| compound | symmetry | case | method | remark | result |
|---|---|---|---|---|---|
| AsGa$_6$NP$_4$ | P3m1 | - | PET-MAD-S 1.6 (machine-learned potential) | - | Voigt–Reuss–Hill shear modulus 49.78 GPa; modulus of elasticity (Hill average) 125.1 GPa; elastic modulus C$_{11}$ 151.5 GPa; elastic modulus C$_{12}$ 61.01 GPa; elastic modulus C$_{13}$ 38.57 GPa; elastic modulus C$_{33}$ 193.3 GPa |
| Cu$_2$LaLuO$_4$ | P$\bar{3}$m1 | - | SevenNet-l3i5 (machine-learned potential) | without LO-TO splitting | top zone-centre optical mode 717 1/cm |
| ordered Ga$_{0.8}$Al$_{0.2}$P | I$\bar{4}$m2 | at a pressure of 4.5 GPa | r²SCAN | - | unit-cell edge length a 3.800 Å; lattice parameter c 26.83 Å; mass density 3.949 g/cc; average nearest-neighbor distance ⟨d$_{NN}$⟩ 2.325 Å; d$_{min}$(P–first shell) 2.324 Å; distance from phosphorus to the furthest atom in its first coordination sphere 2.329 Å |
| CdLi$_2$STe | P3m1 | - | r²SCAN | - | atomic volume 22.5 Å3/atom |
| BeLi$_2$Se$_4$Sn | I$\bar{4}$ | at a pressure of 1 GPa | GLLB-SC | - | m$_h$* (harmonic average over directions) 0.641 m_0 |
| CsGdSe2 | P63/mmc | on the lattice of CsGdS2 | SOGGA | - | total magnetic moment per atom 1.75 μ_B/atom |
| CdGeK$_2$SSe$_3$ | P2 | - | r²SCAN | - | conduction-band effective mass 0.50 m_0 |
| Cd5Hg3S8 | P3m1 | -1.6% biaxial strain in the (11-20) plane | r²SCAN | - | strain along the (11$\bar{2}$0) plane normal 1.926 % |